First-principles data

AlB2-type ScB2 (P6/mmm), (10-11) surface, ending in B over Sc by r²SCAN -> surface energy γ 2.45 J/m2
BaO5Se2 (P21/c), O–Se exchange defect, charge: 0 by r²SCAN -> energy required to interchange two atoms on nearby lattice sites 4.66 eV
hexagonal La2O3, nitrogen-for-oxygen substitution neighboring an aluminum-for-lanthanum substitution by HSE (remark: N_O(+4) may not be converged) -> binding energy Eb (Al_La^{×} + N_O^{••••} -> (Al_La-N_O)^{••••}, isolated defects minus complex) 1.49 eV
Ba2O6SrTe (R-3), oxygen vacancy by r²SCAN with HSE06 band edges (remark: further charges may be stable) -> transition level (0/+2) above Ev 2.54 eV, transition level (0/+2) below Ec 2.74 eV